DFT results

Q: What does SevenNet-l3i5 (machine-learned potential) give for ordered VTa0.5Nb0.5N2 (P3m1)?
A: The lowest optical phonon at the zone centre (negative if imaginary) is 62.70 cm⁻¹.

Q: What does r2SCAN give for Mg2Pb2S3Se (R3m)?
A: The lowest optical phonon at the zone centre (negative if imaginary) is -30.03 cm⁻¹.